Computed values

| crystal | space group | case | theory | result |
|---|---|---|---|---|
| SrNiPdGe2 | I-4m2 | - | DFT-r2SCAN | Sr 4d projected DOS at the Fermi level (states/eV per Sr atom) 0.45; Ni 3d projected DOS at the Fermi level (states/eV per Ni atom) 0.86; Pd 4d projected DOS at the Fermi level (states/eV per Pd atom) 0.35; Ge 4s projected DOS at the Fermi level (states/eV per Ge atom) 0.048; Ge 4p projected DOS at the Fermi level (states/eV per Ge atom) 0.49 |
| Sr2Sc2Bi2S | I4/mmm | - | r2SCAN+rVV10 | number of electrons in occupied 3d states per Sc atom 2.0; Sc 3d-band center vs. EF (occupied states) -2.55 eV; number of electrons in occupied 6s states per Bi atom 1.8; Bi 6s-band center vs. EF (occupied states) -11.40 eV; number of electrons in occupied 6p states per Bi atom 4.5; Bi 6p-band center vs. EF (occupied states) -2.86 eV |
| Y5IrIn2 | Pnma | 193Ir nuclear gamma resonance (NGR) spectrum | DFT-r2SCAN | chemical isomer shift of Ir relative to iridium metal 2.76 mm/s |
| Ac2UO6 | Immm | - | DFT-r2SCAN | average electron effective mass 5.40 m_e |
| CsNaAc2O4 | Cmcm | - | DFT-r2SCAN | V/N 20.5 Å^3/atom |
| C28H34CdN6O10 | P-1 | - | r2SCAN+rVV10 | single-crystal elastic constant C24 -7.7 GPa; single-crystal elastic constant C25 -0.1 GPa; single-crystal elastic constant C26 5.2 GPa; single-crystal elastic constant C34 -7.4 GPa; single-crystal elastic constant C35 1.2 GPa; single-crystal elastic constant C36 -1.1 GPa |
| SrSc3(BO3)4 | R32 | - | DFT-r2SCAN | Vzz(Sr) -2.47 ×10²¹ V/m²; EFG asymmetry parameter η at the Sr site 0.00; Sr quadrupolar coupling constant CQ (absolute value) 18.2 MHz; highest Sr NQR frequency 3.03 MHz; Vzz(Sc) 2.09 ×10²¹ V/m²; EFG asymmetry parameter η at the Sc site 0.72 |
| AgBO2 | C2/m | - | r2SCAN shifted to the HSE06 gap | principal refractive index at 589 nm (axis nearly normal to the ab plane) 1.87; 589 nm refractive index along an indicatrix axis inclined at 9° to a 1.88; refractive index at 589 nm for light polarized along b 1.90 |